When NiIr7 (Fm-3m) is calculated with r2SCAN meta-GGA, the calculated band gap in the presence of spin-orbit coupling is 0.00 eV.